DFT results

HISS predicts that Ru on Hf's site in monoclinic HfO2 (P21/c) (net spin 2 μB at charge 0 and 1 μB at charge -1) (remark: the host also self-traps holes; such barriers missed their lab check, and real ones can be far lower) has a Marcus capture barrier (hole capture at charge -1) of 1.31 eV.